DFT results

compound  space group  theory  result
Mn<sub>5</sub>CdS  P4/mmm, tetragonal  PBEsol  computed electronic band gap 0.00 eV
ordered In<sub>0.5</sub>Ga<sub>0.5</sub>Sb<sub>0.5</sub>As<sub>1.5</sub>  P3m1, trigonal  PBE+D3  electronic density of states near the Fermi level (within about 0.2 eV) 0.172 states/eV per atom
Mn<sub>3</sub>Fe<sub>3</sub>Ge<sub>2</sub>  R-3m, rhombohedral  SevenNet-l3i5 (machine-learned potential)  compression modulus 192 GPa
MgAl  R-3m  r2SCAN  electronic density of states near the Fermi level (within about 0.2 eV) 0.399 states/eV per atom